First-principles data

Crystal & Symmetry & System & Theory & Surface energy per unit area [J/m^2] \\
\hline
SrB6 & Pm-3m & (110) surface, 11.8 Å film & DFT (r2SCAN) & 3.04 \\